Calculated properties

Cu self-diffusion along the Σ5 (001) twist grain boundary in fcc Cu by RPBE (remark: the same calculation in r2SCAN missed its lab check) → vacancy migration barrier along [310] (Cu vacancy) 0.17 eV, vacancy migration barrier along [-130] (Cu vacancy) 0.19 eV, copper self-interstitial migration barrier, [310] direction 0.17 eV, copper self-interstitial migration barrier, [-130] direction 0.17 eV